Calculated properties

Compound & Space group & Theory & Remark & Result \\
\hline
rhombohedral CaZn$_{3}$ & R-3m, #166 & r²SCAN & - & mean Bader basin volume (Ca) 14.3 Å³; mean Bader basin volume (Zn) 19.6 Å³ \\
TiNiZn & Cmcm & r²SCAN & - & resistivity times mean free path along worst axis 21.4 ×10⁻¹⁶ Ω m² \\
tetragonal CrNiIr$_{6}$ & P4/mmm, #123 & r²SCAN & - & absorption of a small sphere in water (400 to 700 nm) 7.4 μm²/μm³; absorption of a small sphere in water (700 to 1350 nm) 2.6 μm²/μm³ \\
Sr2Ir3InSn4 & P-4m2 & r²SCAN & - & plasma frequency 4.15 eV; rms Fermi velocity 5.05 ×10⁵ m/s; resistivity times mean free path 15.1 ×10⁻¹⁶ Ω m²; lowest plasma frequency 2.64 eV; highest plasma frequency 4.73 eV; resistivity times mean free path along best axis 11.8 ×10⁻¹⁶ Ω m² \\
tetragonal YPd$_{2}$Pt & P4/mmm, #123 & r²SCAN & metallic, and in good metals electrons carry most of the heat & bulk over shear modulus 2.42; longitudinal sound speed 4.43 km/s; transverse sound speed 2.29 km/s; mean sound speed 2.56 km/s; Debye temperature 295 K; minimum lattice thermal conductivity 0.75 W/(m K) \\
tetragonal HfNbNi$_{14}$ & P4/mmm, #123 & r²SCAN & - & mean Bader charge (Hf) 1.59 e; mean Bader charge (Nb) 1.27 e; mean Bader charge (Ni) -0.20 e \\
LaYIn6 & P-6m2 & r²SCAN & - & plasma frequency 3.86 eV; rms Fermi velocity 6.66 ×10⁵ m/s; resistivity times mean free path 22.9 ×10⁻¹⁶ Ω m²; lowest plasma frequency 3.39 eV; highest plasma frequency 4.67 eV; resistivity times mean free path along best axis 16.1 ×10⁻¹⁶ Ω m² \\
monoclinic La$_{5}$V$_{2}$O$_{12}$ & C2, #5 & r²SCAN+U & - & electrons per atom (filled shells, La 5d) 1.1; band centre from the valence band top (filled shells, La 5d) -3.15 eV; electrons per atom (filled shells, La 4f) 0.2; band centre from the valence band top (filled shells, La 4f) -2.21 eV; electrons per atom (filled shells, V 3d) 2.9; band centre from the valence band top (filled shells, V 3d) -4.14 eV \\
UMoO5 & C2/c & r²SCAN+U & - & calculated band gap 0.46 eV \\
MgTiIrCu & F-43m & r²SCAN & - & plasma frequency 4.58 eV; rms Fermi velocity 4.56 ×10⁵ m/s; resistivity times mean free path 10.9 ×10⁻¹⁶ Ω m² \\
Ti2F13 & P-1 & r²SCAN+rVV10 & - & magnetisation 0.056 T; spin polarisation at Fermi level -100 % \\
Rb2TcCl4F2 & C2/m & r²SCAN+rVV10 & - & nearest neighbours (Tc–F) 1.94 Å; nearest neighbours (Tc–Cl) 2.36 Å; nearest neighbours (Rb–F) 2.80 Å \\
C10H8Cl2Cu2N2 & P21/c & r²SCAN+rVV10 & - & elastic constant (C46) -0.3 GPa \\
orthorhombic Ag$_{2}$BiF$_{5}$ & Pnma, #62 & r²SCAN shifted to the HSE06 gap & - & refractive index at long wavelengths 1.81; electronic permittivity 3.27; refractive index at 589 nm 1.84; birefringence at long wavelengths 0.012; birefringence at 589 nm 0.014; Abbe number 37 \\
monoclinic Cs$_{2}$SiTe$_{4}$ & C2/m, #12 & r²SCAN+rVV10 & - & bulk over shear modulus 2.51; longitudinal sound speed 2.15 km/s; transverse sound speed 1.10 km/s; mean sound speed 1.23 km/s; Debye temperature 105 K; minimum lattice thermal conductivity 0.20 W/(m K) \\
Sc4BBr3Cl2 & C2/m & r²SCAN & - & colour CIELAB (L*) 56; colour CIELAB (a*) 4; colour CIELAB (b*) 15; colour CIELAB (C*) 16 \\
tetragonal SrRh$_{2}$Sb$_{2}$ & I4/mmm, #139 & r²SCAN & - & reflectance (450 nm) 41 %; reflectance (550 nm) 45 %; reflectance (633 nm) 49 %; reflectance (650 nm) 49 % \\
tetragonal BaYMn$_{2}$O$_{5}$ & P4/mmm, #123 & r²SCAN & - & mean spins with what they induce (Mn) 4.35 μB \\
monoclinic PuI$_{2}$Cl$_{6}$ & C2/c, #15 & r²SCAN+rVV10 & - & electrons per atom (filled shells, Pu 6d) 2.1; electrons per atom (filled shells, Pu 5f) 4.9; band centre from the valence band top (filled shells, Pu 5f) -2.06 eV; electrons per atom (filled shells, I 5p) 4.7; band centre from the valence band top (filled shells, I 5p) -1.58 eV; electrons per atom (filled shells, Cl 3p) 5.2 \\
K3In3RuO8 & R-3m & r²SCAN & - & effective density of valence states at 300 K 8.6e+20 per cm³; distance to the next valence band of its spin 1.87 eV; distance to the valence top of the other spin 0.65 eV \\
orthorhombic Rb$_{3}$Li$_{2}$F$_{6}$ & Fmmm, #69 & r²SCAN & - & net moment 0.09 μB per atom \\
orthorhombic Sc$_{8}$Ru$_{2}$Pt & Imm2, #44 & r²SCAN & - & permittivity at 633 nm (ε1) 4.1; permittivity at 633 nm (ε2) 20 \\
monoclinic Co$_{5}$Si & C2/m, #12 & r²SCAN & - & net moment 1.39 μB per atom \\
tetragonal HfAuGe$_{2}$ & P4/nmm, #129 & r²SCAN & - & density 12.1 g/cm³ \\